When the ε-FeSi-type nickel monosilicide(001) surface (11.3 Å film) is calculated with PET-OMAD-S (machine-learned potential), the surface energy γ is 0.97 J/m2. We ran GGA-PBE on the TaVC$_{2}$(110) surface (space group No. 123) (8.7 Å film) and found that its surface energy γ is 1.37 J/m2. We ran r²SCAN on the (11-20) surface of CdHgTe2 (space group P3m1) (6.9 Å film) and found that its surface energy γ is 0.19 J/m2. Experiment gives the (110) surface of GaP (F-43m) a surface energy of 1.9 J/m² (zinc-blende, (110) face). We ran GGA-PBE on the cubic gallium monophosphide(110) surface (3.9 Å film) and found that its surface energy γ is 0.57 J/m2. We ran GGA-PBE on the CuRh(11$\bar{2}$0) surface (space group No. 187) (4.0 Å film) and found that its surface energy γ is 1.88 J/m2. When the TiTaC$_{2}$(110) surface (space group No. 123) (8.8 Å film) is calculated with GGA-PBEsol, the surface energy γ is 1.75 J/m2. When the CaC2-type barium dioxide(110) surface (13.3 Å film) is calculated with PET-MAD-S 1.6+D3(BJ) (machine-learned potential), the surface energy γ is 0.64 J/m2. When the orthorhombic cadmium diphosphide(010) surface (11.0 Å film) is calculated with PET-MAD-S 1.6 (machine-learned potential), the surface energy γ is 0.79 J/m2. When the (11-20) surface of L11 CuNi (space group R-3m) (6.2 Å film) is calculated with GGA-PBEsol, the surface energy γ is 2.38 J/m2. When the FeNi(100) surface (space group No. 12) (8.1 Å film) is calculated with GGA-PBEsol, the surface energy γ is 2.33 J/m2. When a (11$\bar{2}$0)-oriented surface of dicalcium nitride hydride (Ca$_{2}$NH) (space group No. 164) (3.5 Å film) is calculated with GGA-PBE, the surface energy γ is 0.64 J/m2. When the TiZrSi$_{2}$(100) surface (space group No. 31) (5.6 Å film) is calculated with GGA-PBE, the surface energy γ is 1.81 J/m2.